DFT results

LAK ΔSCF on r²SCAN geometries predicts that a Ga atom (with a share of the trapped electrons; neighbours O at 1.87, 1.89 and 1.96 Å; nearest metal In at 2.63 Å; 1.69 Å from the defect) at an O vacancy (charge 0; the missing O was bonded to 2 In and 1 Ga; nearest metals Ga at 1.7 Å, In at 1.9 Å, In at 2.7 Å, In at 3.5 Å and In at 3.6 Å) in amorphous-phase InGaZnO<sub>4</sub> (remark: not checked against measurements; a learned potential made the glass) has a Ga 2p core-level shift (CLS) from the mean Ga binding energy in the pristine film of -0.65 eV.

B3LYP-D4/C-PCM with no outer waters gives [MoO<sub>2</sub>(C<sub>2</sub>O<sub>4</sub>)(H<sub>2</sub>O)<sub>2</sub>] in aqueous solution (distorted octahedral, singlet, ligand bound by 2 carboxyl O; ligand, in any protonation state: oxalate) a length of the O–H bond to the most positive H atom of 0.975 Å, a ZPVE of 217.8 kJ/mol and a CN_Mo of 6.

DD-PBE0 on HSE06 geometries gives an O interstitial next to a N interstitial in Si (charge 0, spin 1/2, about Cs symmetry, nucleus: Si with 1 N at 1.75 Å and 3 Si at 2.32 to 2.42 Å, 2.72 Å from the atom with the most spin) (remark: this charge is never the stable one; the isotropic part lacks core polarization) a Fermi-contact hyperfine coupling a for silicon-29 of -36.7 MHz and a ²⁹Si anisotropic hyperfine parameter b (with A∥ = a + 2b) of -1.41 MHz.

r²SCAN-D4/SMD//B3LYP-D4 with no outer waters predicts that the aqueous conversion of [Pb(C4H4O6)(H2O)] (distorted seesaw, singlet, ligand bound by 1 alcohol OH and 2 carboxyl O, protonated at alcohol O and coordinated alcohol O) to [Pb(C4H4O6)(H2O)3] (square pyramidal, singlet, ligand bound by 2 carboxyl O, protonated at alcohol O ×2) (balanced by liquid water; ligand, in any protonation state: L-tartrate) (remark: not checked against measurements) has a standard Gibbs free energy change at 25 °C of 9.7 kJ/mol.